DFT results

r2SCAN+rVV10 run on Te3Se (C2/m) finished: ε2^inter(3 eV) = 2.2, ε2^inter(5 eV) = 0.82
r2SCAN run on tetragonal YZr2Ti2 (P4/mbm) finished: ε2^inter(0.5 eV) = 43, ε2^inter(0.75 eV) = 35, ε2^inter(1 eV) = 36, ε2^inter(1.25 eV) = 37, ε2^inter(1.5 eV) = 31, ε2^inter(2 eV) = 27